First-principles data

Compound	Symmetry	System	Functional	Remark	Surface formation energy [J/m2]	experiment
β-lithium sulphate	P21/c, no. 14	(100) facet, slab thickness = 8.1 Å	r²SCAN	-	0.34	-
L12 AuCu3	Pm-3m	(111) surface, 6.6 Å film	EAM (force field)	-	1.32	-
D019 Ni3Sn	-	(0001) facet, slab thickness = 10.5 Å	LDA	doubtful: it includes the strain energy of another functional's geometry	1.84	-
double perovskite LiBa2ReO6	-	(110) facet, slab thickness = 5.7 Å	PBEsol	-	0.62	-
rocksalt scandium mononitride	Fm-3m, no. 225	(110) facet, slab thickness = 9.6 Å	PBE	-	2.60	-
rhombohedral MgNiO2	R-3m, no. 166	(11-20) facet, slab thickness = 9.0 Å	PBE	-	1.85	-
hcp Co	P63/mmc	(0001) surface, 15.9 Å film	PET-OMat-S (machine-learned potential)	-	2.11	Co (β (HCP), P63/mmc): mean surface energy 2.1 J/m²
rhombohedral MgCd3Te4	R3m, no. 160	(11-20) facet, slab thickness = 11.5 Å	r²SCAN	doubtful: it includes the strain energy of another functional's geometry	0.30	-
monoclinic TiW2	C2/m, no. 12	(100) facet, slab thickness = 11.8 Å	PET-MAD-S 1.6 (machine-learned potential)	-	3.32	-
Zintl phase sodium thallide	-	(001) facet, slab thickness = 11.2 Å	PET-OMat-S (machine-learned potential)	-	0.32	-
trigonal ZrTi2N3	P-3m1, no. 164	(10-10) facet, slab thickness = 10.6 Å	r²SCAN	-	2.65	-
rhombohedral Li4AuCuSb2	R3m, no. 160	(11-20) facet, slab thickness = 11.3 Å	PET-MAD-S 1.6 (machine-learned potential)	-	0.54	-
L21 LuAu2In	-	(110) facet, slab thickness = 9.8 Å	PBE	-	0.88	-
hexagonal Re3Ni	P63/mmc, no. 194	(0001) facet, slab thickness = 6.6 Å	optB88-vdW	doubtful: it includes the strain energy of another functional's geometry	3.30	-
trigonal InGa2Sb2Bi	P3m1, no. 156	(11-20) facet, slab thickness = 8.9 Å	PET-OMAD-S (machine-learned potential)	-	0.41	-
θ-aluminium oxide	C2/m, no. 12	(110) facet, slab thickness = 11.4 Å	PBE	-	1.86	Al2O3 (phase not stated): mean surface energy 0.9 J/m²